Calculated properties

formula, space group, functional, remark, CBM effective mass [mₑ]
trigonal CsHgSbCl6, "P312, trigonal", SCAN, -, 1.29
rhombohedral PtNi3O6, "R3, rhombohedral", r²SCAN+rVV10, not the ground state; doubtful: the gap is so narrow that the bands may be inverted, 0.80
monoclinic KLiCdO2, "C2/m, monoclinic", r2SCAN, -, 0.40
rhombohedral Mg2LaBiO6, "R3, rhombohedral", PBEsol, -, 0.47